formula	space group	system	method	calculated smallest direct gap [eV]
Ge3 N8 Si3	C2	+2% biaxial strain in the (010) plane	HSE06@PBE	4.073